Simulation summary

DFT-PBEsol run on Sr₂GaAuN (space group P4/mmm) finished: ΔEf = -0.5 eV per atom
DFT-PBEsol run on Al₇As₄Sb₃ (space group R3m) finished: directionally averaged hole effective mass (harmonic mean) = 0.258 mₑ, G_VRH = 33.83 GPa, VRH-averaged elastic modulus E = 85.92 GPa, c11 = 112.7 GPa, c12 = 38.74 GPa
MACE-MPA-0 (machine-learned potential) run on Fe4HfSi3 (space group P4/mmm), -1% biaxial strain in the (001) plane finished: volume = 11 Å^3/atom
DFT (LDA) run on ScRhAu₂ (space group I4/mmm) finished: ΔEf = -0.7 eV per atom
DFT-r2SCAN run on FrCs₅H₂F₄ (space group C2/m) finished: static dielectric constant = 9
TASK run on CaHgI₂ (space group R3̄m) finished: calculated bandgap energy = 4.9 eV
DFT-r2SCAN run on KRb₂TeF (space group P4/mmm) finished: ΔEf = -1.9 eV per atom
r²SCAN+SOC run on La2Ni3Si (space group P-6m2) finished: volume = 20 Å^3/atom